| Formula | Symmetry | Case | Theory | Remark | Result |
|---|---|---|---|---|---|
| LaCoGe2 | Cmcm | (001) surface, 6.3 Å film | GGA-PBEsol | - | DOS near EF (about ±0.2 eV) 0.774 states/eV per atom |
| tetragonal GaFe4Ti5 | P4/mmm | - | r²SCAN | - | volume 13.2 Å³/atom |
| orthorhombic GaAuCa2 | Amm2 | - | GGA-PBEsol | - | volume 25.0 Å³/atom |
| orthorhombic Cd2MgSe3 | Imm2 | - | HSEsol | - | calculated energy gap 2.00 eV |
| Cu2HfS3 | P21/m | (100) surface, 12.1 Å film | rev-vdW-DF2 | - | E_vac − E_CBM 4.55 eV |
| monoclinic AlCu3Pt4 | C2/m | (100)-oriented surface, 3.9 Å film | HSE | - | calculated energy gap 0.00 eV |
| tetragonal Sn2PdMg2 | I4_1/amd | (101)-oriented surface, 9.1 Å film | r²SCAN+rVV10 | doubtful: it includes the strain energy of another functional's geometry | surface energy per unit area 0.81 J m-2 |
| BaCa3Ge2 | Pmc21 | (110) surface, 4.3 Å film | r²SCAN | - | ionization potential 2.07 eV |
| Pd8Sn3Pb | Pm | - | r²SCAN | doubtful: it includes the strain energy of another functional's geometry | energy of mixing ΔE_mix (reference states: Pd2Sn and Pd2Pb, both in space group Pnma) 5.557 meV/atom |
| rhombohedral ScYAsSe | R3m | neutral As vacancy defect, 28-atom cell | mBEEF | - | DOS near EF (about ±0.4 eV) 0.510 states/eV per atom |
| monoclinic SnHgCu2Se2Te2 | C2 | - | DFT-LDA | doubtful: it includes the strain energy of another functional's geometry | E_f -0.16 eV per atom |
| monoclinic AuRu3Ir4Ca4 | P2/m | - | r²SCAN | - | K0 157 GPa |
| hexagonal ZnMgSr | P-6m2 | - | DFT-LDA | - | DOS near EF (about ±0.2 eV) 0.881 states/eV per atom; ⟨vF⟩ 5.045 10⁵ m/s |
| hexagonal CuAgSr2As2 | P-6m2 | substitutional Bi on the As site (next to 3 Ag), 1 in 24 | r²SCAN | - | lattice constant a 4.424 angstrom; length of lattice vector c 8.477 angstrom; mean dopant–neighbour distance over the 3 closest atoms 2.724 angstrom; atomic volume change ΔΩ/Ω0 1.004 % |
| trigonal ZnCd5S4Te2 | P3m1 | substitutional Se on the Te site (site 2 of 2), 1 in 8 | r²SCAN | - | calculated maximum bandgap in the neighbourhood of the Fermi energy 0.336 eV; calculated energy of the lowest unoccupied state relative to the highest occupied state 0.336 eV |
| rhombohedral AlInPAs | R3m | substitutional Sn on the In site (next to 4 As), 25% Sn | GGA-PBEsol | - | calculated energy of the lowest unoccupied state relative to the highest occupied state 0.000 eV |